Calculated properties

At the r²SCAN level, CaAgO2 (space group No. 12) shows a mean Bader charge (Ag) of 0.82 e, a mean Bader charge (Ca) of 1.57 e and a mean Bader charge (O) of -1.20 e.
At the r²SCAN level, Sc6InS3 (space group No. 11) shows an electrons per atom (filled shells, Sc 3d) of 2.0, a band centre from the Fermi level (filled shells, Sc 3d) of -2.02 eV, an electrons per atom (filled shells, In 5s) of 1.3, a band centre from the Fermi level (filled shells, In 5s) of -5.54 eV, an electrons per atom (filled shells, In 5p) of 2.7 and a band centre from the Fermi level (filled shells, In 5p) of -1.70 eV.
At the r²SCAN level, Ti4FeSi (space group P4/mcc) shows an energy of formation of -0.34 eV/atom.
According to r2SCAN+rVV10, K2NaInAs2 (space group Ibam) has an electrons per atom (filled shells, K 3p) of 6.0, a band centre from the valence band top (filled shells, K 3p) of -14.54 eV, an electrons per atom (filled shells, In 5s) of 1.1, a band centre from the valence band top (filled shells, In 5s) of -5.44 eV, an electrons per atom (filled shells, In 5p) of 1.8 and an electrons per atom (filled shells, As 4s) of 1.7.
According to r²SCAN, Sr4Sn4O11 (space group No. 6) has an electrons per atom (filled shells, Sn 5s) of 0.8, a band centre from the valence band top (filled shells, Sn 5s) of -7.67 eV, an electrons per atom (filled shells, Sn 5p) of 1.1, a band centre from the valence band top (filled shells, Sn 5p) of -5.09 eV, an electrons per atom (filled shells, O 2p) of 5.2 and a band centre from the valence band top (filled shells, O 2p) of -3.73 eV.
According to r²SCAN, YNi4P2 (space group No. 166) has an interband ε2 (3 eV) of 9.2 and an interband ε2 (5 eV) of 7.8.
At the r²SCAN level, Hf3Pt2Al4 (space group No. 12) shows an energy of formation of -0.83 eV/atom.
At the r2SCAN+U level, LiFeInF6 (space group No. 102) shows an electrons per atom (filled shells, F 2p) of 5.7 and a band centre from the valence band top (filled shells, F 2p) of -5.10 eV.
At the r2SCAN+rVV10 shifted to the HSE06 gap level, NaPbBr2Cl (space group No. 63) shows a refractive index at 589 nm (along a) of 2.15, a refractive index at 589 nm (along b) of 2.07 and a refractive index at 589 nm (along c) of 2.20.
According to r²SCAN, Ir2Cu3 (space group No. 166) has a mean Bader basin volume (Ir) of 14.7 Å³ and a mean Bader basin volume (Cu) of 11.7 Å³.
According to r²SCAN, BiRh3O6 (space group No. 65) has a mean Bader basin volume (Bi) of 15.8 Å³, a mean Bader basin volume (Rh) of 13.3 Å³ and a mean Bader basin volume (O) of 10.3 Å³.
At the r²SCAN level, Sr2Au3P (space group No. 69) shows a calculated band gap with spin-orbit coupling of 0.00 eV.
At the r²SCAN level, Pt2As (space group No. 194) shows an interband ε2 (0.5 eV) of 29, an interband ε2 (0.75 eV) of 39, an interband ε2 (1 eV) of 60, an interband ε2 (1.25 eV) of 54, an interband ε2 (1.5 eV) of 35 and an interband ε2 (2 eV) of 23.
According to r²SCAN, MgNiAs (space group Pnma) has a wavelength (dip in reflectance) of 710 nm and a reflectance (dip in reflectance) of 32 %.
At the r2SCAN + SOC level, Ti(PO4)F (space group No. 15) shows a valence spin splitting of 0.00 meV, a valence spin splitting coefficient α of 0.00 eV Å, a conduction spin splitting of 0.00 meV and a conduction spin splitting coefficient α of 0.00 eV Å.
At the r²SCAN level, La3IrGe3 (space group No. 12) shows a states at the Fermi level per eV per atom of its element (La 5d) of 0.70, a states at the Fermi level per eV per atom of its element (La 4f) of 0.081, a states at the Fermi level per eV per atom of its element (Ir 5d) of 0.67, a states at the Fermi level per eV per atom of its element (Ge 4s) of 0.023 and a states at the Fermi level per eV per atom of its element (Ge 4p) of 0.35.
At the r²SCAN level, Cs2RbGdF6 (space group No. 14) shows an other spins edge below the valence band top of 0.85 eV and an other spins edge above the conduction band bottom of 0.04 eV.
According to r²SCAN, RbNdBeF6 (space group No. 11) has an electron mass (at 6° from [101]) of 0.73 m_e, an electron mass (along b) of 0.81 m_e and an electron mass (at 13° from [10−1]) of 0.99 m_e.
According to r²SCAN, MoGeAs (space group No. 12) has a resistivity times mean free path along worst axis of 183 ×10⁻¹⁶ Ω m².
According to r²SCAN, Ti2Ni2GaSb (space group I-42d) has a bulk modulus of 143 GPa.
According to r2SCAN+U, Co2CrV3(PO4)6 (space group No. 1) has an effective density of valence states at 300 K of 5.3e+20 per cm³, a distance to the next valence band of its spin of 0.16 eV and a distance to the valence top of the other spin of 1.73 eV.
According to r²SCAN, Ba2SrMg3 (space group P4/mmm) has an energy of formation of -0.05 eV/atom.
At the r²SCAN level, Ba2YbSbO6 (space group No. 225) shows a shear modulus of 86.7 GPa, a Young's modulus of 217 GPa, a Poisson ratio of 0.25, a density of 7.51 g/cm³, a hydrostatic bulk modulus of 147 GPa and a universal anisotropy index of 0.12.
At the r2SCAN+rVV10 level, FrTiTe2 (space group C2/c) shows a mean electron mass of 1.70 m_e.